Compound, System, Method, Remark, Length of the newly formed Si–F bond in the product [Å]
Si(100)-2×1 with the dangling bond of every dimer atom saturated by one I, "etch step (*Si)2(*SiI)SiI + HF(g) → (*Si)2(*SiI)SiF + HI(g) (HF replacing I), 1.18 nm² slab model", r2SCAN+rVV10, includes the strain of a crowded layer, 1.60